First-principles data

| formula | symmetry | case | theory | remark | result |
|---|---|---|---|---|---|
| trigonal Fe3Co3Ni4 | P3m1, trigonal | - | DFT-HSE06 | doubtful: it includes the strain energy of another functional's geometry | formation energy from the elements 0.03 eV per atom |
| monoclinic CaCuSbTe3 | P2_1/m, monoclinic | - | DFT-HSE06 | - | computed electronic band gap 1.13 eV |
| hexagonal Zr6CuTe2 | P-62m, hexagonal | - | DFT-PBEsol | - | formation energy from the elements -0.57 eV per atom |
| HgZn3Se3Te | P3m1 | - | DFT-PBEsol | - | formation energy from the elements -0.45 eV per atom |
| monoclinic Cu2Al9 | P2_1/c, monoclinic | - | GAM | - | DOS near EF (about ±0.4 eV) 0.347 states/eV per atom |
| bcc V | - | +1.5% axial strain in the [111] direction | HISS | - | DOS near EF (about ±0.2 eV) 1.258 states/eV per atom; mean Fermi velocity ⟨vF⟩ 5.318 10⁵ m/s; ΔE vs. the undeformed cell -2.703 meV/atom; uniaxial stress (tension positive) -3.227 GPa |
| W3Si2 | P4/mbm | on the lattice of Nb3Si2 | PET-OMat-S (machine-learned potential) | - | bulk modulus B0 146 GPa |
| trigonal ZrCrGaC | P3m1, trigonal | - | DFT-HSE06 | - | computed electronic band gap 0.00 eV |
| monoclinic Hg5Al2 | C2/c, monoclinic | - | DFT-PBEsol | - | volume per atom 22.3 Å³/atom |
| orthorhombic Hf3Nb3Pt2 | Pmm2, orthorhombic | - | PET-OMat-S (machine-learned potential) | - | bulk modulus B0 168 GPa |
| orthorhombic CaAu5Si2 | Immm, orthorhombic | +1% axial strain in the [010] direction | DFT-r2SCAN | - | DOS near EF (about ±0.2 eV) 0.295 states/eV per atom; ΔE vs. the undeformed cell 0.904 meV/atom; uniaxial stress (tension positive) 1.483 GPa |
| trigonal MgSnCl6 | P312, trigonal | - | DFT-PBEsol | - | elastic constant C13 22.59 GPa; elastic constant C33 65.21 GPa; elastic constant C44 20.00 GPa; Poisson's ratio νH in the Hill approximation 0.269; longitudinal wave speed cL in a polycrystal 4.312 km s⁻¹; polycrystalline transverse sound velocity 2.425 km s⁻¹ |